When the Si_Hf-O_i associate in ordered Hf0.5Zr0.5O2 in Pc (polar orthorhombic phase, Hf and Zr in alternate (001) planes, charge -2, at a 3-fold site of O, C1 symmetry, local vibrational mode: the 2nd highest of 3 found about its light atoms, mainly a stretch of O-Si) is calculated with r²SCAN (remark: its lab check passed, but had no case like this; may lie within the host's longitudinal optical band), the ν_harm(¹⁸O) − ν_harm(¹⁶O) for isotopic substitution of the defect O is -3.1 cm-1, the harmonic vibrational frequency shift on substituting ³⁰Si for the defect's ²⁸Si is -7.2 cm-1 and the ¹⁶O → ¹⁸O isotope shift of the harmonic frequency for an O atom 1.67 Å from the defect Si atom is -13.2 cm-1.